First-principles data

At the DD-RSH-CAM level, phosphorus in an interstitial position in zircon-type HfSiO<sub>4</sub> (remark: a lower state may be missing; a further charge may be stable; the carriers may be the host's own; a charge may not be stable; this method missed its lab check) shows a minimum stable charge state of -5 e.
According to PBEsol (partly with r²SCAN force constants) + T-matrix and Boltzmann transport, lithium in an interstitial position in MgO in Fm-3m, cubic (N<sub>defect</sub> = 1e20 cm^-3, charge state +1, free-carrier scattering omitted) (remark: the same calculation in r2SCAN missed its lab check on dopants that give free carriers; the defect's scattering is probably a little low) has a phonon thermal conductivity at room temperature including only the defect's force-constant perturbation and not its mass of 42.0 W/mK.
According to ωB97M-V//ωB97X-D3(BJ), the reactant complex (RC) for HfI<sub>4</sub> + Si(OCH<sub>3</sub>)(OSiH<sub>3</sub>)<sub>3</sub> → Hf(CH<sub>3</sub>O)I<sub>3</sub> + SiI(OSiH<sub>3</sub>)<sub>3</sub> in the gas phase (singlet; second reactant: a molecular model of a methoxy group; surface modeled: silica) (remark: not checked against measurements) has a 298 K enthalpy referenced to the isolated reactants of -104.4 kJ mol⁻¹.
At the DFT (PBEsol) level, the solute Cu on the (111) surface of Pt in Fm-3m (unreconstructed, with the B step (close-packed, with a triangular microfacet), on the vicinal (332) surface with terraces 12.8 Å wide, one Cu per 8.3 Å of step, relative to Cu in place of a top-layer Pt atom in the terrace's middle) (remark: not checked against measurements) shows a site energy for substitution of a step-edge Pt atom of -0.22 eV, a site energy E<sub>site</sub> of an impurity substituting for an outermost-layer Pt atom at the bottom of the step of 0.04 eV, an energy of the adatom site at the step, with the extra Pt atom at its bulk chemical potential of -0.04 eV and a site energy as a terrace adatom (extra Pt atom referenced to the bulk) of 0.58 eV.